First-principles data

With ωB97M-V//ωB97X-D3(BJ), we obtain for the electron-attachment-induced cleavage of vapor-phase SiHBr into neutral SiH and the atomic bromine anion (remark: not checked against measurements) a thermochemical threshold at 0 K of 0.52 eV.

Calculations on the gas-phase dissociative electron attachment e⁻ + Mo(cod)(CO)3 → Mo(cod)(CO)2⁻ + CO (cod: 1,5-cyclooctadiene) with ωB97M-V//ωB97X-D3(BJ) (remark: not checked against measurements) yield a thermochemical threshold at 0 K of 0.77 eV.

With PBE0-D3(BJ)//ωB97X-D3(BJ), we obtain for the gas-phase electron-impact dissociative ionization e + FeCl$_{2}$ → FeCl⁺ + Cl + 2e (remark: not checked against measurements) a thermochemical threshold at 0 K of 12.61 eV.

Calculations on the gas-phase dissociative electron attachment e⁻ + Ta(NEt)H3 → TaH3⁻ + NEt with ωB97M-V//ωB97X-D3(BJ) (remark: not checked against measurements) yield a thermochemical threshold at 0 K of 5.59 eV.

With ωB97M-V//ωB97X-D3(BJ), we obtain for the gas-phase dissociative electron attachment e⁻ + GeH2(NH2)2 → GeH2(NH2)⁻ + NH2 (remark: not checked against measurements) a thermochemical threshold at 0 K of 2.16 eV.

With CCSD(T)//ωB97X-D3(BJ), we obtain for the electron-attachment-induced cleavage of vapor-phase NiI$_{2}$ into neutral NiI and the atomic iodine anion (remark: not checked against measurements) a thermochemical threshold at 0 K of -0.56 eV.

With B2GP-PLYP-D3(BJ)//ωB97X-D3(BJ), we obtain for the gas-phase dissociative ionization e⁻ + Cu(acac)(NCMe) → Cu(acac) + MeCN⁺ + 2 e⁻ (NCMe: acetonitrile, acac: acetylacetonato) (remark: not checked against measurements) a thermochemical threshold at 0 K of 13.31 eV.

With B2GP-PLYP-D3(BJ)//ωB97X-D3(BJ), we obtain for the gas-phase dissociative ionization e⁻ + AlCl3(NMe3) → AlCl3⁺ + NMe3 + 2 e⁻ (remark: not checked against measurements) a thermochemical threshold at 0 K of 13.32 eV.

Calculations on the gas-phase dissociative electron attachment e⁻ + SiMe3Br → SiMe3⁻ + Br with PBE0-D3(BJ)//ωB97X-D3(BJ) (remark: not checked against measurements) yield a thermochemical threshold at 0 K of 3.54 eV.

With B2GP-PLYP-D3(BJ)//ωB97X-D3(BJ), we obtain for the gas-phase dissociative ionization e⁻ + IrClBr → IrBr⁺ + Cl + 2 e⁻ (remark: not checked against measurements) a thermochemical threshold at 0 K of 12.71 eV.

Calculations on the reaction SnH(CF$_{3}$)(g) + e⁻ → SnH⁺(g) + CF$_{3}$⁻(g) + e⁻ with ωB97M-V//ωB97X-D3(BJ) (remark: not checked against measurements) yield a thermochemical threshold at 0 K of 7.84 eV.

Calculations on the gas-phase dissociative ionization e⁻ + InCl2(OSiH3) → InCl2 + SiH3O⁺ (rearranged) + 2 e⁻ with r²SCAN-D4//ωB97X-D3(BJ) (remark: not checked against measurements) yield a thermochemical threshold at 0 K of 9.82 eV.

Calculations on the gas-phase dissociative ionization e⁻ + AlMe(CF3) → Al(CF3) + CH3⁺ + 2 e⁻ with ωB97M-V//ωB97X-D3(BJ) (remark: not checked against measurements) yield a thermochemical threshold at 0 K of 11.45 eV.

Calculations on the reaction MoSCl$_{3}$(g) + e⁻ → MoCl$_{3}$⁻(g) + S(g) with ωB97M-V//ωB97X-D3(BJ) (remark: not checked against measurements; unsure, as CCSD(T) disagrees) yield a thermochemical threshold at 0 K of 1.24 eV.

With PBE0-D3(BJ)//ωB97X-D3(BJ), we obtain for the gas-phase ion-pair formation e⁻ + Si(iBu)Cl3 → SiCl3⁻ + iBu⁺ (rearranged) + e⁻ (remark: not checked against measurements) a thermochemical threshold at 0 K of 7.37 eV.

With PBE0-D3(BJ)//ωB97X-D3(BJ), we obtain for the gas-phase dissociative electron attachment e⁻ + GaMe(NH2)2 → Ga(NH2)2 + CH3⁻ (remark: not checked against measurements) a thermochemical threshold at 0 K of 3.33 eV.

Calculations on the dipolar dissociation (DD) channel e⁻ + MoFCl$_{4}$ → Cl⁻ + [MoFCl$_{3}$]⁺ + e⁻ (gas phase) with ωB97M-V//ωB97X-D3(BJ) (remark: not checked against measurements) yield a thermochemical threshold at 0 K of 7.45 eV.

Calculations on the electron-attachment-induced cleavage of vapor-phase AlHF$_{2}$ into neutral AlHF and the atomic fluorine anion with CCSD(T)//ωB97X-D3(BJ) (remark: not checked against measurements) yield a thermochemical threshold at 0 K of 3.48 eV.

With r²SCAN-D4//ωB97X-D3(BJ), we obtain for the gas-phase ion-pair formation e⁻ + Mo(NtBu)Br2 → Mo(NtBu)Br⁺ + Br⁻ + e⁻ (remark: not checked against measurements) a thermochemical threshold at 0 K of 7.59 eV.

With B2GP-PLYP-D3(BJ)//ωB97X-D3(BJ), we obtain for the reaction CClBrI(g) + e⁻ → CClI⁻(g) + Br(g) (remark: not checked against measurements) a thermochemical threshold at 0 K of 0.45 eV.

With ωB97M-V//ωB97X-D3(BJ), we obtain for the gas-phase dissociative electron attachment e⁻ + CCl2Br2 → CCl2Br⁻ + Br (remark: not checked against measurements) a thermochemical threshold at 0 K of 0.10 eV.

With PBE0-D3(BJ)//ωB97X-D3(BJ), we obtain for the gas-phase dipolar dissociation e⁻ + FeI(CO) → FeI⁻ + CO⁺ + e⁻ (remark: not checked against measurements) a thermochemical threshold at 0 K of 14.13 eV.

Calculations on the process e⁻ + GaCl$_{2}$(OCH$_{2}$CF$_{3}$) → GaCl$_{2}$ + OCH$_{2}$CF$_{3}$⁻ (dissociative attachment, gas phase) with ωB97M-V//ωB97X-D3(BJ) (remark: not checked against measurements) yield a thermochemical threshold at 0 K of 1.29 eV.

With B2GP-PLYP-D3(BJ)//ωB97X-D3(BJ), we obtain for the gas-phase ion-pair formation e⁻ + BHBr → BH⁺ + Br⁻ + e⁻ (remark: not checked against measurements) a thermochemical threshold at 0 K of 9.99 eV.

Calculations on the gas-phase ion-pair formation e⁻ + AlCl3(SMe2) → AlCl3⁻ + Me2S⁺ + e⁻ with PBE0-D3(BJ)//ωB97X-D3(BJ) (remark: not checked against measurements) yield a thermochemical threshold at 0 K of 8.33 eV.

Calculations on the electron-attachment-induced cleavage of vapor-phase GeCl$_{2}$(CO) into neutral GeCl(CO) and the atomic chlorine anion with PBE0-D3(BJ)//ωB97X-D3(BJ) (remark: not checked against measurements) yield a thermochemical threshold at 0 K of 0.09 eV.

With CCSD(T)//ωB97X-D3(BJ), we obtain for the gas-phase dissociative ionization e⁻ + As(tBu)Cl2 → AsCl2⁺ + tBu + 2 e⁻ (remark: not checked against measurements) a thermochemical threshold at 0 K of 11.17 eV.

Calculations on the gas-phase electron-impact dissociative ionization e + RuOF$_{4}$ → RuOF$_{3}$⁺ + F + 2e with CCSD(T)//ωB97X-D3(BJ) (remark: not checked against measurements; some of this molecule's thresholds have a large triples correction) yield a thermochemical threshold at 0 K of 13.93 eV.

With B2GP-PLYP-D3(BJ)//ωB97X-D3(BJ), we obtain for the reaction C$_{2}$F$_{5}$(g) + e⁻ → CF$_{3}$⁺(g) + CF$_{2}$(g) + 2e⁻ (parent molecule: pentafluoroethyl radical) (remark: not checked against measurements) a thermochemical threshold at 0 K of 11.49 eV.

With PBE0-D3(BJ)//ωB97X-D3(BJ), we obtain for the gas-phase EI fragmentation C$_{4}$F$_{10}$ + e⁻ → [C$_{2}$F$_{5}$]⁺ + C$_{2}$F$_{5}$ + 2e⁻ (parent molecule: decafluorobutane) a thermochemical threshold at 0 K of 12.72 eV.

With CCSD(T)//ωB97X-D3(BJ), we obtain for the gas-phase dissociative ionization e⁻ + Ti(NH2)(NMe2) → Ti(NH2) + NMe2⁺ + 2 e⁻ (remark: not checked against measurements; a structure keeps a stray imaginary mode; a ground state's spin is unsure; the ion is taken intact, though it has a lower isomer) a thermochemical threshold at 0 K of 12.75 eV.

Calculations on the gas-phase ion-pair formation e⁻ + AlMe3(SMe2) → AlMe2(SMe2)⁺ + CH3⁻ + e⁻ with B2GP-PLYP-D3(BJ)//ωB97X-D3(BJ) (remark: not checked against measurements) yield a thermochemical threshold at 0 K of 8.44 eV.